DFT results

α-cristobalite SiO<sub>2</sub>(101) with 4.9 preadsorbed F and 4.9 subsequently adsorbed HF per square nanometer (1.63 nm² surface cell) was studied in r2SCAN+rVV10 (remark: a rebuilt layer, which a real surface needn't reach), where its mean Bader charge of added H bonded to 1 O equals 0.64 e and its d_H-O (avg.), added H bound to 1 O equals 0.975 Å. Within r2SCAN+rVV10, the pristine monoclinic HfO<sub>2</sub>(-111) slab after adding 5.3 HCl per nm² as adsorbate (1.31 nm² surface cell) (remark: a rebuilt layer, which a real surface needn't reach) is found to have a mean Bader charge of added Cl bonded to 2 Hf of -0.69 e and a d_Cl-Hf (avg.), added Cl bound to 2 Hf of 2.618 Å. HBr-adsorbed rutile TiO<sub>2</sub>(110) (surface density 5.2 HBr nm⁻², no preadsorbed species) (1.15 nm² surface cell) was studied in r2SCAN+rVV10 (remark: sensitive to the slab's thickness), where its mean Bader charge of added Br bonded to 1 Ti equals -0.38 e and its d_Br-Ti (avg.), added Br bound to 1 Ti equals 2.668 Å. the fluorinated (010) face of β-phase Ga<sub>2</sub>O<sub>3</sub> in a rearranged configuration with both terminal and bridging F atoms, after adsorbing 4.4 molecules of HF per square nanometer (1.37 nm² surface cell) was studied in r2SCAN+rVV10 (remark: a rebuilt layer, which a real surface needn't reach), where its mean Bader charge (added F bonded to 1 Ga and 1 H) equals -0.75 e, its mean F-Ga bond length (added F bonded to 1 Ga and 1 H) equals 2.008 Å and its mean F-H bond length (added F bonded to 1 Ga and 1 H) equals 1.023 Å.